Simulation summary

LaMgNi₂Ga₂ [#164], P = 3 GPa by r²SCAN+rVV10 -> volume 17.3 Å³/atom
MgSe2 [Pnnm] by LDA -> volume 22.1 Å³/atom
ZrSnO₄ [#7] by HSE06 -> volume 11.7 Å³/atom
SrNi₂SiGe [#42] by HSE03 -> volume 17.3 Å³/atom
RuO4 [I-42m], at 6 GPa by rVV10 -> volume 12.4 Å³/atom
Ba₂CuO₃ [#71], +1% [001] uniaxial strain by PBEsol -> volume 16.6 Å³/atom
NiBiTe [#31] by r²SCAN+rVV10 -> volume 23.0 Å³/atom
TaAl [#11] by MS-B86bl -> volume 16.6 Å³/atom